Computed values

PdFe (Pm3̄m, #221)
functional: GGA-PBEsol
remark: not the ground state; without LO-TO splitting
highest phonon wavenumber at q = 0 (without LO–TO splitting): 181 cm-1

SnO, 2D form
functional: PBE+D3(BJ)
EA: 2.9 eV